First-principles data

| Formula | Method | Equilibrium interfacial distance d_0 [Å] |
|---|---|---|
| Ag(111) on Si3N4(0001) (α-silicon nitride structure) | r2SCAN+rVV10 | 1.89 |
| Ni (111)/rock salt-type VN (110) | r2SCAN+rVV10 | 1.76 |
| CuAu (101)/Al2O3 (100) (β-gallia type) | r2SCAN+rVV10 | 2.58 |
| Cu (111)/TiO2 (110) (rutile type) | r2SCAN+rVV10 | 1.80 |
| K(110) on SrO-ended SrTiO3(001) (cubic perovskite structure) | r2SCAN+rVV10 | 2.67 |
| Re (0001)/Al2O3 (100) (β-gallia type) | r2SCAN+rVV10 | 2.55 |
| Nb (110)/β-YF3-type YF3 (111) | r2SCAN+rVV10 | 2.06 |
| Ag (111)/rhombohedral perovskite-type LaAlO3 (10−14) | r2SCAN+rVV10 | 2.22 |
| Mg (0001)/Pb-terminated tetragonal perovskite-type PbTiO3 (100) | r2SCAN+rVV10 | 2.47 |
| Zr (0001)/matlockite-type LaOBr (001) | r2SCAN+rVV10 | 2.22 |
| Zn(0001) on TiO2(101) (anatase structure) | r2SCAN+rVV10 | 2.42 |
| Be (0001)/wurtzite-type AlN (10−10) | r2SCAN+rVV10 | 2.13 |
| Au (111)/shcherbinaite-type V2O5 (001) | r2SCAN+rVV10 | 2.12 |
| In (101)/fluorite-type CdF2 (111) | r2SCAN+rVV10 | 2.53 |
| Al (001)/Mg-terminated cubic perovskite-type KMgF3 (001) | r2SCAN+rVV10 | 2.37 |
| Ag (001)/β-YF3-type YF3 (111) | r2SCAN+rVV10 | 2.08 |